Hf2TaS4Se2 [P-3m1], Bi substituting for S (site 2 of 2), 1 in 16 by vdW-DF-C09 => electronic density of states near the Fermi level (within about 0.4 eV) 0.319 states/eV per atom
CaAgZn4 [#216], neutral Ca antisite on the Ag site, simulation box of 24 atoms by r2SCAN-L => electronic density of states near the Fermi level (within about 0.4 eV) 0.368 states/eV per atom